Simulation summary

Crystal & Case & Functional & Remark & Vertical level above valence band of In0.5Ga0.5As (charge 0 to -1) [eV] & Relaxation energy after the vertical transition (charge 0 to -1) [eV] & Mass-weighted displacement ΔQ between the charge states (0/-1) [amu^½ Å] \\
\hline
arsenic dangling bond with two Ga and one In back-bond neighbors near the interface between Al$_2$O$_3$ and In$_{0.5}$Ga$_{0.5}$As(110) & interface 2: lower (110) face of In$_{0.5}$Ga$_{0.5}$As abutting Al$_2$O$_3$, 1.0 Å into In$_{0.5}$Ga$_{0.5}$As & hybrid DFT (HSE06) & one site in one model; one charge is only metastable; this method failed its lab check on Si and SiC & 0.39 & 0.51 & 4.6 \\